With r2SCAN, we obtain for interfacial N_Si in the C49-TiSi2(010)/Si(001) contact (1.69×10¹⁴/cm²) (remark: another sort of site lies lower; the contact is strongly strained; an idealized interface; this method failed its lab check) a substitutional site energy on the Si site in the first atomic layer of C49-TiSi2, relative to the main interface site of 0.00 eV, a relative energy of a dopant substituting for Si in bulk C49-TiSi2 (main interface site = 0) of 2.50 eV and a ΔE for the interstitial in bulk C49-TiSi2 vs. the main interface site of 2.30 eV.
Calculations on F-43m AlAs(100) on P-4m2 Ga2AsP(001) [zincblende (100)], fit 4 with r2SCAN+rVV10 with dielectric-dependent hybrid r2SCAN band edges (remark: not checked against measurements) yield a barrier height for holes going from AlAs to Ga2AsP of -0.44 eV and a barrier height for electrons going from Ga2AsP to AlAs of -0.04 eV.
With r2SCAN, we obtain for copper dialuminide on 4H-SiC (000-1) a γ_int of 1.45 J/m^2.
Calculations on monolayer BiOI on W(100) with r2SCAN+rVV10 (remark: the sheet didn't stay whole) yield an energy per unit area to separate the interface into unrelaxed slabs of 1.118 J/m^2, an interfacial spacing of 2.543 angstrom, a work function Φ of the contact of 4.223 eV and a ΔE_vac on adding the sheet of -0.106 eV.
Calculations on P-62m Pt2Ge(10-10) on P21/c CaTiSiO5(100) with r2SCAN+rVV10 (remark: this method failed a lab check: work of separation) yield a W_sep of 0.80 J/m^2.
With r2SCAN+rVV10 with HSE06 band edges, we obtain for Pnnm FeAs2(010) on Fdd2 Ag2O3(010) a barrier height for holes going from FeAs2 to Ag2O3 of 0.53 eV and a barrier height for electrons going from Ag2O3 to FeAs2 of 0.15 eV.
With r2SCAN+rVV10, we obtain for the TiAl-terminated antiperovskite-structured Ti3AlN (001)/lead (001) interface a W_sep of 1.61 J/m^2, an adhesion work (no more than twice the surface energy of the metal) of 0.93 J/m^2, a θc of 0 degrees and an interfacial separation of 2.34 angstrom.
With r2SCAN, we obtain for Bi on InGaP2(110) a γ_int of 0.56 J/m^2.